DFT results

r²SCAN predicts that β-dicalcium silicate in P2$_{1}$/c, No. 14 has a m$_{h}$* (Fröhlich model) of 10 m₀ and an electron Fröhlich mass of 0.52 m₀.
r²SCAN predicts that Sc$_{2}$TeSe$_{2}$ in Immm, No. 71 has a m$_{h}$* (Fröhlich model) of 0.29 m₀ and an electron Fröhlich mass of 0.55 m₀.
r²SCAN gives In$_{2}$ZnSe$_{3}$S in P1, No. 1 a m$_{h}$* (Fröhlich model) of 0.67 m₀ and an electron Fröhlich mass of 0.16 m₀.
r²SCAN predicts that AgCsSe$_{4}$ in P2$_{1}$2$_{1}$2$_{1}$, No. 19 has a m$_{h}$* (Fröhlich model) of 1.9 m₀ and an electron Fröhlich mass of 1.1 m₀.
r²SCAN predicts that InSbS3 in Pnma has a m$_{h}$* (Fröhlich model) of 1.1 m₀ and an electron Fröhlich mass of 0.61 m₀.
r²SCAN gives Zn2SnO4 in P4122 a m$_{h}$* (Fröhlich model) of 3.5 m₀ and an electron Fröhlich mass of 0.24 m₀.
r²SCAN predicts that antifluorite Mg2Ge in Fm-3m has a m$_{h}$* (Fröhlich model) of 0.48 m₀ and an electron Fröhlich mass of 0.26 m₀.
r²SCAN predicts that SnZnAsP in I2$_{1}$2$_{1}$2$_{1}$, No. 24 has a m$_{h}$* (Fröhlich model) of 0.44 m₀ and an electron Fröhlich mass of 0.060 m₀.
r²SCAN predicts that Ir$_{2}$ZnS$_{4}$ in Fd-3m, No. 227 has a m$_{h}$* (Fröhlich model) of 1.5 m₀ and an electron Fröhlich mass of 0.38 m₀.
r²SCAN predicts that HfSe3 in P21/m has a m$_{h}$* (Fröhlich model) of 0.82 m₀ and an electron Fröhlich mass of 0.85 m₀.
r²SCAN gives Mg$_{2}$GaO$_{5}$B in Pbam, No. 55 a m$_{h}$* (Fröhlich model) of 5.6 m₀ and an electron Fröhlich mass of 0.40 m₀.
r²SCAN gives double perovskite PtZnLa$_{2}$O$_{6}$ a m$_{h}$* (Fröhlich model) of 2.0 m₀ and an electron Fröhlich mass of 1.2 m₀.
r²SCAN gives AlZnPS in R3m, No. 160 a m$_{h}$* (Fröhlich model) of 0.65 m₀ and an electron Fröhlich mass of 0.39 m₀.
r²SCAN gives GaMg$_{2}$CuSe$_{4}$ in I-42m, No. 121 a m$_{h}$* (Fröhlich model) of 1.3 m₀ and an electron Fröhlich mass of 0.17 m₀.
r²SCAN gives half-Heusler BiNiY a m$_{h}$* (Fröhlich model) of 0.28 m₀ and an electron Fröhlich mass of 0.93 m₀.
r²SCAN gives NbLi$_{7}$O$_{6}$ in R3, No. 146 a m$_{h}$* (Fröhlich model) of 2.4 m₀ and an electron Fröhlich mass of 4.4 m₀.
r²SCAN predicts that post-titanite CaGe$_{2}$O$_{5}$ has a m$_{h}$* (Fröhlich model) of 7.4 m₀ and an electron Fröhlich mass of 0.33 m₀.
r²SCAN predicts that ordered Hg$_{0.125}$Cd$_{0.875}$Te in F-43m, No. 216 has a m$_{h}$* (Fröhlich model) of 0.51 m₀ and an electron Fröhlich mass of 0.076 m₀.
r²SCAN gives ordered GaSb$_{0.25}$As$_{0.75}$ in P-43m, No. 215 a m$_{h}$* (Fröhlich model) of 0.32 m₀ and an electron Fröhlich mass of 0.041 m₀.
r²SCAN predicts that ordered GeSe$_{0.5}$S$_{0.5}$ in Pmc2$_{1}$, No. 26 has a m$_{h}$* (Fröhlich model) of 1.3 m₀ and an electron Fröhlich mass of 0.45 m₀.
r²SCAN gives Mg$_{2}$Si$_{2}$As$_{3}$P in C2, No. 5 a m$_{h}$* (Fröhlich model) of 0.36 m₀ and an electron Fröhlich mass of 0.35 m₀.
r²SCAN gives TaLi$_{7}$O$_{6}$ in R3, No. 146 a m$_{h}$* (Fröhlich model) of 2.3 m₀ and an electron Fröhlich mass of 4.5 m₀.
r²SCAN gives Al$_{7}$BN$_{8}$ in Cm, No. 8 a m$_{h}$* (Fröhlich model) of 1.7 m₀ and an electron Fröhlich mass of 0.48 m₀.
r²SCAN predicts that monoclinic copper germanium sulfide has a m$_{h}$* (Fröhlich model) of 0.76 m₀ and an electron Fröhlich mass of 0.14 m₀.
r²SCAN predicts that AlRb$_{6}$Sb$_{3}$ in P2$_{1}$/m, No. 11 (remark: The slope is steeper than 3 meV/K, far beyond any that we have tested, so it's doubtful; By 300 K the gap moves by over half of itself, which is too much for a theory of second order) has a m$_{h}$* (Fröhlich model) of 1.5 m₀ and an electron Fröhlich mass of 0.24 m₀.
r²SCAN gives ordered GaSb$_{0.75}$As$_{0.25}$ in I-42m, No. 121 a m$_{h}$* (Fröhlich model) of 0.30 m₀ and an electron Fröhlich mass of 0.033 m₀.
r²SCAN gives zinc aluminate spinel a m$_{h}$* (Fröhlich model) of 2.2 m₀ and an electron Fröhlich mass of 0.38 m₀.
r²SCAN predicts that zinc-blende aluminum arsenide has a m$_{h}$* (Fröhlich model) of 0.60 m₀ and an electron Fröhlich mass of 0.34 m₀.
r²SCAN gives sulvanite-type copper tantalum telluride a m$_{h}$* (Fröhlich model) of 0.48 m₀ and an electron Fröhlich mass of 1.0 m₀.
r²SCAN predicts that chalcopyrite cadmium silicon phosphide has a m$_{h}$* (Fröhlich model) of 0.36 m₀ and an electron Fröhlich mass of 0.36 m₀.
r²SCAN predicts that cubic antiperovskite BiCa$_{3}$N has a m$_{h}$* (Fröhlich model) of 0.23 m₀ and an electron Fröhlich mass of 0.26 m₀.
r²SCAN gives Al2CO in R-3m a m$_{h}$* (Fröhlich model) of 1.5 m₀ and an electron Fröhlich mass of 0.32 m₀.